Calculated properties

An O atom (bonded to 3 In at 2.08 to 2.22 Å) in amorphous In-Ga-Zn oxide (In:Ga:Zn = 2:1:3) (defect-free, quenched sample 5) was studied in HSE06 on r2SCAN geometries (remark: such values missed their lab check; a learned potential made the glass), where its ¹⁷O QCC (C_Q) equals 3.83 MHz.
substitutional Hf on the W site in amorphous W₄N (averaged over sites) was studied in RPBE on r2SCAN geometries (remark: not checked against measurements; a learned potential made the glass; only 2 sites gave a value; sites were chosen for an easy hop of the host's atom), where its vacancy binding energy, E_b, with a neighbouring W vacancy (positive if attractive) equals 0.46 eV and its vacancy-mechanism activation energy referenced to W self-diffusion, ΔE_m − E_b with E_b positive for attraction equals -1.33 eV.
Within harmonic transition-state theory on optB88-vdW//rev-vdW-DF2, the reaction Al(CH3)3Cl* → Al(CH3)2Cl* + CH3* on Ru(0001) (remark: the same calculation in rev-vdW-DF2 missed its lab check on barriers) is found to have a log10 of the backward rate constant in site⁻¹ s⁻¹ at 300 °C and unit coverages of 12.1.
Within r2SCAN-D4/SMD//B3LYP-D4, the aqueous oxidation of the Ge-Ge bond of GeH(OH)2-GeH3 (a cluster model of germanium) by ClO⁻ (3 further explicit waters, etchant at 1 mol/L, multistep oxidation) (remark: this method missed its lab check) is found to have a ΔG_RC relative to isolated reactants (T = 25 °C) of 14.9 kJ/mol, a ΔG(separated reactants → intermediate adduct) at 25 °C of 28.5 kJ/mol, a Gibbs energy of the second transition state relative to the separated reactants (Ge-O forms, Ge-Ge breaks and O-Cl breaks, 25 °C) of 40.9 kJ/mol and a Gibbs energy ΔG of the post-reactive complex relative to the reactants at infinite separation (25 °C) of -342.6 kJ/mol.
An O atom (bonded to 3 Zr at 2.06 to 2.15 Å; 2.4 Å from the defect's centre; 1.2 Å into the amorphous ZrO2 from the interface) at an O vacancy (charge 0; 0.9 Å into the amorphous Al2O3 from the interface) in a stack of non-crystalline ZrO₂ layer over a non-crystalline Al₂O₃ underlayer was studied in r2SCAN ΔSCF on HSE06 geometries (remark: atoms' shifts narrowly missed their lab check; one small model of the interface; includes a wider rearrangement of the stack), where its ΔE_B(O 1s) referenced to the average line position inside the a-ZrO₂ layer without the defect equals -0.02 eV.
the gas-phase protolysis PtH(CH3)(cod) + H2 → PtH2(cod) + CH4 (cod: 1,5-cyclooctadiene) was studied in ωB97X-D3(BJ), where its S(TS) − ΣS(isolated starting reactants) at 298 K and 1 bar for step 2 of 2 on the singlet path equals -123.4 J/(mol K) and its zero-point vibrational energy (ZPVE) of the transition state relative to the separated reactants for singlet step 2 of 2 equals 14.4 kJ/mol.
Within LDA on PBEsol geometries, W randomly substituted for Al in aluminum (space group Fm3̄m) (defect-to-lattice-site ratio 2.9:100) is found to have a N(E_F) of 0.40 states/(eV atom).
the short-circuited Mo(110)/Pca2_1-Hf₀.₅Zr₀.₅O₂(001)/Mo(110) heterostructure (8 cation planes thick, ordered alloy, bcc Mo strained to fit the film, abrupt single-domain model, polarization counted from cubic fluorite, with Nb in place of the metal of the electrode's first plane at its top interface, polarized toward the top interface, at the interface that the polarization points toward) was studied in r2SCAN+rVV10 (remark: not checked against measurements; the film reconstructed here), where its film–electrode spacing, measured from the outermost cations to the first electrode plane equals 2.66 angstrom, its Δz_buckling (first electrode layer) equals 0.48 angstrom, its Bader charge summed over the near half of the electrode, per interface area equals 1.99 e/nm², its mean Bader charge q_Bader of the film's outermost O equals -1.34 e and its maximum protrusion of film oxygen beyond the film's outermost cations equals 1.27 angstrom.
Within G0W0@ωB97X-D3(BJ)//ωB97X-D3(BJ), gaseous SiEt3Cl (name: chlorotriethylsilane) is found to have a binding energy of occupied level 13, counted from the highest, with levels of like energy grouped of 16.4 eV.
Within transition-state theory on r2SCAN+rVV10, the reaction O-AlMeCl* + OH → O-AlCl(OH)* + Me (ligand's substitution by a radical; following O-H* + AlMe2Cl → O-AlMeCl* + CH4; the grafted Al is bonded to one O and one OH of the surface) on α-cristobalite SiO₂(101) with 4.9 Q3 silanols (single Si-OH) per nm² (cell cross-section 1.63 nm² parallel to the surface) (remark: not checked against measurements; a barrierless path may exist; the saddle may be that of another motion; the surface has already gained unpaired spins) is found to have a log10[k(100 °C)/s⁻¹], starting from the adsorbed state of 8.7, a log10[k(200 °C)/s⁻¹], starting from the adsorbed state of 9.2, a log10[k(300 °C)/s⁻¹], starting from the adsorbed state of 9.5 and a log10[k(400 °C)/s⁻¹], starting from the adsorbed state of 9.7.
Within TASK on r2SCAN geometries, β-Ga2O3 (C2/m) with As on 8.33% of the Ga sites (3.2×10²¹ cm⁻³) (periodic array of neutral dopants, site beside 6 O, at the undoped r2SCAN lattice, site symmetry m, no spin-orbit coupling) (remark: not checked against measurements) is found to have a theoretical mean energy of the As s level in the gap above the valence band edge of 2.00 eV, a theoretical lower edge of the As s gap level relative to the VBM of 1.59 eV, a theoretical As s in-gap band maximum above the valence-band maximum of 2.19 eV, a filling of the As s level in the gap of 100 % and an As-projected weight of the As s-derived gap state of 30 %.
Within r2SCAN, substitutional vanadium on the Hf site in hafnon (hafnium silicate) (M_tot = 0 μ_B at q = +1, M_tot = 1 μ_B at q = 0) (remark: such values missed their lab check) is found to have a full width at half maximum of the emission band at 0 K for electron capture at charge +1 of 0.52 eV.
Within DD-r2SCAN, a native Zr interstitial in monoclinic zirconium dioxide (space group P2₁/c) (M_tot = 0 μ_B at q = +4, M_tot = 1 μ_B at q = +3) (remark: an unsure charge correction; the host also self-traps holes; such values missed their lab check) is found to have an emission FWHM at 0 K for hole capture in charge state +3 of 0.53 eV.
Within rev-vdW-DF2, an antiparallel bilayer of GaS sliding from AbbA BaaB to AbbA CbbC stacking (stacking listed bottom to top, anions in uppercase) (remark: not checked against measurements; this method probably binds layers somewhat too strongly) is found to have an interlayer binding energy (in AbbA CbbC stacking) of 15.73 meV/Å², a sliding energy barrier out of the AbbA CbbC stacking of 13.21 meV per unit cell, a sliding barrier per area (out of AbbA CbbC stacking) of 1.177 meV/Å² and a ΔE_s per unit cell, starting from AbbA BaaB stacking of 12.60 meV per unit cell.
Within harmonic transition-state theory on RPBE//rev-vdW-DF2, the reaction Rh(CH2CHCH2)(CO)2* → Rh(CH2CHCH2)(CO)* + CO* on Si-terminated MnP-type RhSi(011) (axes b < a < c) precovered with 20.2 Rh per nm² (1.58 nm² of surface per periodic cell) (remark: the surface itself rearranges; may be too fast, as any rise to the separated fragments isn't counted) is found to have a log10 of the reaction probability per incident gas molecule at 300 °C of 0.0.
Within r2SCAN+rVV10, the etch step (*Ge)(*Si)GeCl2 + H(g) → (*Ge)GeHCl2 + *Si• (H• breaking the Ge-Si back bond, from the Ge side; once the site has reacted with 1 Cl2) on Si0.5Ge0.5(100)-(2×1), with one Cl on each dimer atom (at a site with one Ge that starts bonded to Cl at 2.18, Cl at 2.27, Si at 2.44 and Ge at 2.52 Å, whose 2.44 Å bond breaks, 1.22 nm² cell) (remark: this method missed its lab check on barriers; a lower path may exist; for an etchant aimed at that atom, though a free one may go elsewhere; includes the strain of a crowded layer; one random arrangement of the alloy; semilocal DFT tends to lower or remove radicals' barriers) is found to have a barrier height ΔE‡ above the adsorbed pre-reaction complex of 0.06 eV, a saddle-point energy relative to the separated-reactant asymptote of 0.00 eV, a reverse barrier of 1.45 eV and an overall energy barrier (largest rise from any state to a later one) of 0.06 eV.